Q: What does TASK give for PNO2F6 (Cmmm) (at 2 GPa)?
A: The computed E_gap is 3.98 eV.

Task: estimate the r2SCAN result for L12 Mn3Ge (Pm-3m).
Answer: magnetization M 2.34 μ_B/atom
Experiment gives Mn3Ge (D0_22, I4/mmm) a saturation moment per atom of 0.23 μB (298 K, composition Mn3.4Ge).

Task: estimate the PBEsol result for rock-salt niobium monocarbide.
Answer: N(E) within ~0.4 eV of E_F 0.358 states/eV per atom

Task: estimate the PET-OMat-S+D3(BJ) (machine-learned potential) result for CuAu-ordered copper indium sulfide (P-4m2).
Answer: isotropic shear modulus μ (Hill approximation) 24.09 GPa, VRH-averaged elastic modulus E 65.13 GPa, energy relative to the I-42d phase -0.12 meV atom⁻¹, Poisson's ratio ν_H in the Hill approximation 0.352, v_L (polycrystal) 4.677 km s⁻¹ and S-wave velocity of the polycrystalline material 2.237 km s⁻¹

Q: What does r²SCAN+D3(BJ) give for CsBrF2 (R-3m) (biaxially strained by +1.5% in the (0001) plane, cell otherwise fixed)?
A: The elastic strain energy is 0.597 meV atom⁻¹ and the average of the two in-plane principal stresses (tension taken as positive) is 0.600 GPa.

Task: estimate the PBEsol result for MnCo5Pd2 (I4/mmm) (remark: without LO-TO splitting).
Answer: highest Γ-point phonon frequency 294 1/cm

Task: estimate the r2SCAN result for Cd4Zn4S5Se3 (R3m).
Answer: density 4.878 g cm⁻³, average nearest-neighbor distance 2.433 Å, cell length a 4.032 Å, c-axis length 80.39 Å and mean Cd-site bond distance (CN = 4) 2.561 Å

Q: What does HSE06+D3(BJ) give for ZnCdN4F4 (C2/m)?
A: The computed E_gap is 6.58 eV.

Task: estimate the SCAN+rVV10 result for CaPtSiGe2 (I4mm) (biaxial ε_∥ = +1.2%, (110) plane).
Answer: N(E) within ~0.2 eV of E_F 0.297 states/eV per atom, elastic strain energy 2.326 meV atom⁻¹ and average of the two in-plane principal stresses (tension taken as positive) 1.786 GPa

Task: estimate the optB86b-vdW result for Rh4Sb3AsSe4 (R3).
Answer: average electron effective mass 0.33 m_0

Q: What does PBEsol give for MnFeAl2 (P4/mmm) (+2% biaxial strain in the (100) plane)?
A: The c-axis length is 6.027 Å, the density is 5.559 g cm⁻³, the average nearest-neighbor distance is 2.488 Å, the smallest first-neighbour distance of aluminum is 2.453 Å, the largest Al–ligand distance in the first coordination shell is 2.909 Å and the out-of-plane strain normal to (100) is -1.598 %.

Task: estimate the PBEsol result for KHBrI (P1).
Answer: largest normal-mode wavenumber at the simulation cell's Brillouin-zone center 1554 1/cm

Task: estimate the LAK result for Sn3C2Ge (Imm2).
Answer: N(E) within ~0.2 eV of E_F 0.026 states/eV per atom

Q: What does r²SCAN+SOC give for YOsH6 (R-3m)?
A: The magnetization M is 0.11 μ_B/atom.

Q: What does PET-OMat-S (machine-learned potential) give for Hg2SnGeP4 (I-4) (remark: without LO-TO splitting)?
A: The highest Γ-point phonon frequency is 343 1/cm.

Q: What does r²SCAN+D3(BJ) give for Cl (chlorine) (P2_1/c)?
A: The lowest zone-centre optic mode frequency (negative when imaginary) is 62.64 1/cm.

Task: estimate the PET-OMat-S (machine-learned potential) result for Cd3HgSTe3 (Pm) (at 1.5 GPa) (remark: without LO-TO splitting).
Answer: highest Γ-point phonon frequency 241 1/cm

Q: What does PBEsol give for HfZrTi2N4 (Pmm2)?
A: The lowest zone-centre optic mode frequency (negative when imaginary) is 151.5 1/cm, the e-ph coupling constant is 0.325 and the electron mean free path λ (300 K) is 9.578 nm.

Q: What does PBEsol give for KLi2Sb (Fm-3m)?
A: The ΔE_f is -0.52 eV/atom.

Task: estimate the LDA result for Ti3Pb (Cmcm) (remark: doubtful: it includes the strain energy of another functional's geometry).
Answer: ΔE_f -0.14 eV/atom

Task: estimate the r2SCAN result for PdAl (P2_13) (biaxially strained by +2% in the (001) plane, cell otherwise fixed).
Answer: average nearest-neighbor distance 2.585 Å, smallest first-neighbour distance of aluminum 2.585 Å and largest Al–ligand distance in the first coordination shell 2.707 Å

Task: estimate the mBEEF result for MgAgZn (Imma).
Answer: ΔE_f -0.24 eV/atom

Task: estimate the PBEsol result for VSe (P63/mmc) (remark: not the ground state).
Answer: magnetization M 1.01 μ_B/atom

Q: What does LDA give for InAl3N3P (Pm) (biaxial ε_∥ = -1.5%, (001) plane)?
A: The computed E_gap is 0.00 eV.